Simulation summary

Compound & Space group & Case & Theory & Remark & Ionization potential [eV] & experiment \\
\hline
Zn$_6$K$_2$O$_7$(110) slab & P4$_2$/mnm & 7.7 Å thick & TPSS & - & 3.27 & - \\
AgHF2 & R-3m & (11-20) surface, 5.6 Å film & HSE03 & - & 7.05 & - \\
PbSnO$_2$ & - & isolated sheet & DFT-PBE & - & 4.68 & - \\
Bi3SbSeTe5 & Pm & sheet, 2 layers & HSE06@PBE & doubtful & 4.97 & - \\
ordered PbSe$_{0.5}$S$_{0.5}$ & - & isolated sheet & DFT (r2SCAN) & - & 4.62 & - \\
Ga3PAs2 & Pmn21 & (100) surface, 4.0 Å film & HSE06@PBE & - & 5.75 & - \\
ordered Cd$_{0.5}$Zn$_{0.5}$S(11$\bar{2}$0) slab & P3m1 & 6.0 Å thick & DFT-PBE & - & 6.11 & - \\
boron nitride (BN) & - & (110)-oriented slab, thickness ~9 Å, Al replacing the outermost B atoms & DFT-PBE & - & 2.79 & - \\
orthorhombic tridymite (silicon dioxide) & C222$_1$ & (110)-oriented surface, 4.4 Å thick & HSE06@PBE & - & 9.73 & SiO2 (amorphous): ionisation energy 9.4 eV \\
AlGaInAs$_3$(010) slab & Cm & 8.2 Å thick & DFT (r2SCAN) & - & 5.36 & - \\
magnesium carbonate (MgCO$_3$) & Pnma & (110)-oriented surface, 7.0 Å thick & revTPSS & - & 6.50 & - \\
wurtzite ZnSe & P63mc & (10-10) surface, 10.5 Å film & DFT-PBE & - & 5.69 & ZnSe (phase not stated): ionisation energy 6.82 eV (photothreshold) \\
TiCl3 & - & sheet & AM05 & - & 5.10 & - \\
Na$_2$BrF(110) slab & P4/mmm & 14.0 Å thick & DFT-PBE & - & 6.43 & - \\
diamond cubic silicon(110) slab & Fd$\bar{3}$m & H-terminated 5.8 Å slab & DFT (LDA) & - & 4.84 & - \\
InN & F-43m & (110) surface, 7.1 Å film & revPBE+D3(BJ) & - & 5.15 & - \\
AlGa$_3$P$_3$As(010) slab & Cm & 9.8 Å thick & DFT-PBEsol & - & 5.29 & - \\
Cd3Zn2S5 & Cm & (010) surface, 6.0 Å film & r2SCAN+D3(BJ) & - & 6.18 & - \\
ordered Cd$_{0.2}$Zn$_{0.8}$Se(100) slab & I$\bar{4}$m2 & 4.1 Å thick & DFT-PBEsol & - & 5.84 & - \\
TiZrSeS$_3$O$_2$ & - & isolated sheet & DFT (LDA) & doubtful & 5.40 & - \\
Sn$_3$HfS$_8$ & C2/m & isolated sheet, 1 monolayer & r2SCAN+D3(BJ) & - & 6.94 & - \\
tetragonal zirconium dioxide(100) slab & - & 7.2 Å thick & DFT-PBE & - & 6.01 & - \\
anatase hafnia(110) slab & - & 5.6 Å thick & HSE06@PBE & - & 7.96 & - \\
Sc$_2$Sb$_2$SeS$_3$Te$_2$ & - & isolated sheet & DFT-PBE & doubtful & 6.04 & - \\